Computed values

| formula | space group | system | functional | remark | energy of formation [eV] |
|---|---|---|---|---|---|
| Mg2Au9 | P-1 | neutral Au vacancy (VAu) (site 1 of 5), 33-atom cell, Mg-rich | HSE | doubtful: it includes the strain energy of another functional's geometry | 0.43 |
| La7Bi2SbN2 | I4/mmm | neutral O interstitial, 24-atom cell, from the pure elements | SCAN+rVV10 | doubtful: it includes the strain energy of another functional's geometry | -4.53 |
| Cs2Al2P2O9 | P-1 | neutral O vacancy (site 4 of 5), 45-atom cell, from the pure elements | HSE | doubtful: it includes the strain energy of another functional's geometry | 4.33 |
| Fe3Co4NiB4 | Cmm2 | neutral Ni-on-Co antisite (NiCo) (next to 4 B, 3 Co, 5 Fe and 3 Ni), 36-atom cell, from the pure elements | TM | doubtful: it includes the strain energy of another functional's geometry | 0.12 |
| Ti3VC2P2 | P3m1 | neutral C vacancy (Vac_C) (next to 6 Ti), 32-atom cell, from the pure elements | r2SCAN+D3(BJ) | - | 2.80 |
| TiCoAl | I4mm | neutral Ti vacancy (VTi), 27-atom cell, from the pure elements | GGA-PBEsol | - | 2.44 |
| ordered ScIn0.8Ga0.2 | P4/mmm | neutral In-on-Ga antisite (InGa), 40-atom cell, from the pure elements | PET-MAD-S 1.6 (machine-learned potential) | - | 0.24 |
| ordered PbSe0.5Te0.5 | I41/amd | neutral Pb vacancy (VPb), 32-atom cell, from the pure elements | r2SCAN+rVV10 | doubtful | 2.26 |
| NbW2Mo5 | I4/mmm | neutral W vacancy (VW), 32-atom cell, from the pure elements | r²SCAN | - | 4.03 |
| Ti2Ta2Ru3Cu | R3m | neutral Ta-on-Ru antisite (TaRu) (site 2 of 3), 32-atom cell, from the pure elements | HSE | doubtful: it includes the strain energy of another functional's geometry | 1.04 |
| Ba3ZnO4 | R-3c | neutral Ba vacancy (VBa), 32-atom cell, from the pure elements | PET-OMat-S (machine-learned potential) | - | 6.20 |
| Ti6VMoC4 | R3m | neutral Ti vacancy (Vac_Ti) (site 1 of 2), 24-atom cell, from the pure elements | LDA | doubtful: it includes the strain energy of another functional's geometry | 4.69 |